Crystal, Space group, Theory, Remark, Result
KBaSb, P63/mmc, HSE, -, computed VBM–CBM gap 0.80 eV
calcite-type indium borate, -, r²SCAN+rVV10, -, formation energy from the elements -2.34 eV/atom
NaLaVO₄, "P2₁/c, #14", r²SCAN+U, -, density ρ 4.65 g/cc; signed distance to the hull of all other phases (positive above) 83 meV per atom
Co₂(PO₄)(OH) (cobalt hydroxyphosphate), "Cc, #9", a study of an altermagnet's splitting in HSE06 (with r²SCAN+U's k-mesh correction), from a coarse k-mesh, average altermagnetic splitting ⟨ΔE⟩ from HSE06 0.071 eV